Calculated properties

formula & space group & theory & magnetization M [μB/atom] \\
\hline
rubidium tribromide & Pnma & r²SCAN & 0.00 \\
K5BN2Cl2 & Immm & r²SCAN & 0.00 \\
manganese tetrafluoride & I-42d & r²SCAN+U & 0.00 \\
Li1 Na1 O4 Y2 & C2 & r²SCAN & 0.00 \\
H3 Na3 S1 Se2 & P3m1 & r²SCAN & 0.00 \\
alpha-sodium hydroxide & Cmcm & r²SCAN & 0.00 \\
Br1 Li4 N1 & R-3m & r²SCAN & 0.00 \\
H3AsO3 & R-3 & r²SCAN+rVV10 & 0.00 \\
Be1 Se2 Ta2 & P-3m1 & optB86b-vdW & 0.00 \\
Ca1 Ni1 O3 & R-3c & r²SCAN & 0.00 \\
Bi2 Cs2 S5 Zn1 & Pnma & r²SCAN+rVV10 & 0.00 \\
Ga1 La2 Rh3 & R-3m & r²SCAN & 0.00 \\
Ca1 Ge3 & Cmcm & LDA & 0.00 \\
Fe1 Ir4 Zn3 & Im-3m & r²SCAN & 0.00 \\
Cs2HgI4 & P21/m & r²SCAN+rVV10 & 0.00 \\
B2 Li2 S5 & Cmcm & r²SCAN+rVV10 & 0.00 \\